DFT results

Ga5O6(BO3) [Cmc21]
functional: HSE06 hybrid DFT
calculated E_g^dir: 5.19 eV
calculated band-gap energy (incl. SOC): 5.13 eV
calculated density: 4.55 g/cm^3
energy relative to competing phases: -10 meV/atom

GaCl3 [P21/c]
functional: HSE06 hybrid DFT
calculated E_g^dir: 5.41 eV

NaNiAsO4 [R-3]
functional: r²SCAN+U+rVV10
calculated E_g^dir: 3.62 eV

Zn3BeTe4 [P3m1]
functional: HSE06 hybrid DFT
calculated E_g^dir: 2.58 eV